First-principles data

crystal, case, method, remark, transition level above valence band of amorphous InGaZnO4 (+6/+4) [eV]
C on O's site near the interface of amorphous SiO2 on amorphous InGaZnO4 (model 2), 3.7 Å into the amorphous InGaZnO4 from interface 1, DFT (r2SCAN), one site in one model; one charge is only metastable; the glass itself may hold the carrier; includes a wider rearrangement of the stack; an unsure charge correction; the same calculation in HSE06 missed its lab check, 2.34